Calculated properties

At the r2SCAN level, trigonal C5Si3Ti2 (P3m1) (at the lattice parameters of W2Si3C5) shows an avg. NN distance rNN of 1.916 angstrom and an avg. NN distance at the Ti site (4 neighbors) of 2.027 angstrom.
At the r2SCAN level, monoclinic Mo3NbTaW (Pm) (at the lattice parameters of TaNbWRu3) shows an avg. NN distance rNN of 2.703 angstrom and a mean first-shell distance at the Mo site of 2.879 angstrom.
According to r2SCAN, hexagonal In5Sr (P6/mmm) ([11-20]–[0001] shear strain: +2.25%) has an avg. NN distance rNN of 3.155 angstrom, a minimum distance from In to its nearest neighbors of 3.005 angstrom and a maximum first-shell bond length around indium of 3.934 angstrom.
According to r2SCAN, trigonal Hg3SeTe2 (P3m1) (at the lattice parameters of Cd3SeTe2) has an avg. NN distance rNN of 2.749 angstrom and an avg. NN distance at the Hg site (4 neighbors) of 2.781 angstrom.